Calculated properties

With r²SCAN+U, we obtain for trigonal RbCeMgCl₆ in P3̄1c, No. 163 a magnetization M of 0.11 μB per atom.
Calculations on monoclinic Tl₄ScCl₇ in C2/m, No. 12 with r²SCAN+rVV10 yield a valence-band separation E_v1 − E_v2 of 0.19 eV.
With r²SCAN, we obtain for monoclinic Ca₂Cu₂Ga₃ in C2/m, No. 12 a V_zz at the Ca nucleus of -2.18 ×10²¹ V/m², an asymmetry parameter of the electric field gradient at Ca of 0.88, a modulus of the calcium nuclear quadrupole coupling e²Qq/h of 2.15 MHz, a Ca NQR frequency ν_NQR (highest line) of 0.422 MHz, a V_zz at the Cu nucleus of 2.14 ×10²¹ V/m² and an asymmetry parameter of the electric field gradient at Cu of 0.26.
With r²SCAN, we obtain for monoclinic Ti₂Pd₆Au in C2/m, No. 12 an interband ε_2 at 3 eV of 24 and an interband ε_2 at 5 eV of 5.6.
With r²SCAN, we obtain for hexagonal Cr₄GaSnN₂ in P6̄m2, No. 187 a magnetization M of 0.00 μB per atom.
With r²SCAN, we obtain for monoclinic Ba₂IrGe₂ in C2/m, No. 12 a cell volume per atom of 28.9 Å³ per atom.
Calculations on tetragonal Rb₃Ca₂Br₂Cl₅ in I4/mmm, No. 139 with HSE yield a calculated energy gap of 5.89 eV.
Calculations on tetragonal Co₅RhPt₂ in I4mm, No. 107 with r²SCAN yield an average atomic basin volume of cobalt from Bader analysis of 10.3 Å^3, an average atomic basin volume of rhodium from Bader analysis of 14.7 Å^3 and an average atomic basin volume of platinum from Bader analysis of 17.4 Å^3.
Calculations on hexagonal Ti₂IrAl₃ in P6₃/mmc, No. 194 with r²SCAN yield a magnitude of m_s(Ti) with SOC of 0.88 Bohr magnetons and a net spin magnetisation including spin-orbit coupling of 2.25 μB per formula unit.
Calculations on La6MgZn5 in Immm with r²SCAN yield a cell volume per atom of 27.1 Å³ per atom.
Calculations on tetragonal Mn₆CoRh in P4/mmm, No. 123 with r²SCAN yield a ⟨q_Bader⟩(Mn) of 0.29 e, a ⟨q_Bader⟩(Co) of -0.60 e and a ⟨q_Bader⟩(Rh) of -1.16 e.
With r²SCAN, we obtain for La5Ag2Al in I4/mcm a heat of formation of -0.23 eV atom⁻¹.
With r²SCAN+U, we obtain for tetragonal Ba₂MnTaO₆ in I4/mmm, No. 139 a conduction-band density-of-states effective mass of 2.2 m0, a N_c at 300 K of 8.2e+19 per cm³, an energy difference from the first conduction band to the next with the same spin of 1.54 eV, a hole effective mass m_p* of 0.77 m0, a density of states effective mass of holes of 1.9 m0 and a N_V (300 K) of 6.4e+19 per cm³.
With r²SCAN, we obtain for CaC6 in P63/mmc a heat of formation of -0.06 eV atom⁻¹.
With r²SCAN, we obtain for NbPd5Cu2 in I4/mmm a resistivity × MFP, worst axis of 23.4 ×10⁻¹⁶ Ω m².
Calculations on tetragonal CaAlSn₂ in I4/mmm, No. 139 with r²SCAN yield an interband ε_2 at 0.5 eV of 11, an interband ε_2 at 0.75 eV of 13, an interband ε_2 at 1 eV of 21, an interband ε_2 at 1.25 eV of 21, an interband ε_2 at 1.5 eV of 20 and an interband ε_2 at 2 eV of 20.